{"compound": "tetragonal HfO8TiZr2", "space_group": "I-42m", "method": "PBEsol", "calculated bandgap [eV]": 3.38}